Relaxed structures from a DFT study of a free-standing (101) film of 4 cation layers cut from polar orthorhombic (Pca21) ZrO2; polar axis c, 1×2 cell, with 1 × (O²⁻ added on the positive face and O²⁻ taken off on the negative face) per 74 Å² cell

They can include metastable forms, forms that only their symmetry keeps from distorting, and reference structures, such as a clean host or a free molecule. Many lattices were held, and may come from another functional. Learned potentials proposed many of the starting structures, and made any amorphous part.

A film (32 O and 16 Zr atoms), relaxed in r2SCAN+rVV10:
48
Lattice="5.0622 0 0 0 14.6506 0 0 0 21.4" pbc="T T F"
O 0.848 5.953 6.976
O 4.609 10.429 7.908
O 2.232 2.117 8.129
O 2.174 9.433 8.061
Zr 1.336 4.391 8.175
O 2.973 5.804 8.234
Zr 1.561 7.367 8.192
O 2.439 13.118 8.212
Zr 1.43 0.266 8.514
Zr 1.118 11.385 8.501
O 4.607 3.633 8.597
O 0.02 13.346 8.622
O 0.667 6.011 9.522
Zr 3.706 9.55 9.501
O 0.405 8.503 9.766
O 0.232 1.119 9.937
Zr 3.62 2.386 9.856
O 2.877 7.597 9.894
O 2.503 11.216 10.022
Zr 3.659 12.965 9.999
O 2.669 0.246 10.072
O 2.238 3.993 10.068
Zr 3.788 5.58 10.112
O 5.039 11.28 10.341
O 4.61 3.939 11.157
Zr 1.299 7.607 11.354
O 2.881 9.382 11.719
O 4.635 13.805 11.729
Zr 1.267 0.338 11.788
O 2.654 2.092 11.775
O 4.685 6.619 11.83
O 2.212 12.975 11.806
O 2.332 5.79 11.925
Zr 1.403 11.035 12.041
Zr 1.332 3.852 12.169
O 0.562 9.11 12.585
O 0.298 1.981 12.723
O 4.943 11.494 13.283
Zr 3.842 9.518 13.45
Zr 3.659 13.158 13.446
O 2.256 0.226 13.514
Zr 3.813 5.754 13.468
Zr 3.613 1.784 13.621
O 0.454 4.871 13.712
O 2.939 3.728 13.801
O 2.561 11.136 13.768
O 3.533 7.664 14.192
O 4.486 14.626 14.424

A film (32 O and 16 Zr atoms), relaxed in r2SCAN+rVV10:
48
Lattice="5.0622 0 0 0 14.6506 0 0 0 21.6" pbc="T T F"
O 0.032 0.851 7.024
O 2.518 5.764 8.067
O 4.827 10.099 8.059
Zr 1.213 0.3 8.249
O 2.314 9.41 8.223
O 2.454 12.993 8.233
O 2.235 2.267 8.323
Zr 1.324 4.1 8.376
Zr 1.557 7.559 8.501
Zr 1.147 11.413 8.656
O 4.48 3.753 8.803
O 0.139 6.162 8.799
O 0.1 13.217 8.92
Zr 3.824 9.545 9.677
O 0.227 1.201 10.017
Zr 3.583 2.252 9.954
O 2.876 7.494 10.036
Zr 3.557 13.032 10.045
O 2.661 0.241 10.122
Zr 3.8 5.505 10.091
O 0.532 8.45 10.133
O 2.527 11.183 10.128
O 2.104 4.081 10.18
O 5.036 11.162 10.481
O 4.549 4.01 11.311
Zr 1.253 0.323 11.727
Zr 1.438 7.625 11.749
O 2.623 2.12 11.825
O 4.811 6.53 11.777
O 2.921 9.4 11.846
O 4.602 13.827 11.842
O 2.169 12.943 11.888
O 2.359 5.748 11.992
Zr 1.383 11.046 12.14
Zr 1.303 3.815 12.292
O 0.276 1.968 12.778
O 0.625 9.085 12.928
O 4.918 11.497 13.361
O 2.234 0.223 13.501
Zr 3.845 5.658 13.454
Zr 3.623 13.176 13.526
Zr 3.82 9.548 13.595
Zr 3.603 1.734 13.692
O 0.511 4.874 13.832
O 2.959 3.71 13.876
O 2.552 11.152 13.899
O 3.382 7.594 14.06
O 4.402 14.642 14.576

A film (32 O and 16 Zr atoms), relaxed in r2SCAN+rVV10:
48
Lattice="5.0622 0 0 0 14.6506 0 0 0 21" pbc="T T F"
O 0.608 9.016 7.041
O 2.837 12.155 6.995
Zr 1.528 10.748 7.645
O 0.349 13.652 7.64
O 4.97 2.48 7.788
Zr 1.097 0.808 8.047
O 2.364 2.573 8
O 2.842 9.264 8.019
O 2.444 5.705 8.07
Zr 1.389 7.605 8.217
O 0.004 5.992 8.437
Zr 1.093 4.147 8.467
Zr 3.752 12.942 8.527
O 2.954 0.188 8.676
O 0.015 11.202 8.978
O 2.547 11.402 9.448
Zr 3.663 2.213 9.492
Zr 3.611 5.674 9.849
O 0.4 8.391 9.827
Zr 3.794 9.577 9.78
O 0.343 0.938 9.865
O 2.814 7.575 9.907
O 4.82 3.881 10.034
O 2.294 4.044 10.147
Zr 1.269 11.637 11.09
O 2.366 13.426 11.197
O 2.837 1.533 11.264
O 2.338 9.624 11.316
O 4.925 13.155 11.332
O 0.013 6.152 11.406
O 4.691 10.44 11.507
Zr 1.442 7.799 11.683
Zr 1.048 0.262 11.773
O 2.528 5.975 11.882
Zr 1.136 4.231 12.181
O 0.301 2.364 12.301
O 2.117 11.524 12.904
Zr 3.571 13.145 12.943
O 5.016 8.239 13.014
Zr 3.544 1.817 13.094
Zr 3.569 9.982 13.113
Zr 4.008 6.495 13.177
O 4.803 0.109 13.34
O 2.69 3.621 13.267
O 2.335 0.19 13.454
O 2.581 8.076 13.463
O 0.191 5.072 13.751
O 4.33 11.574 14.005
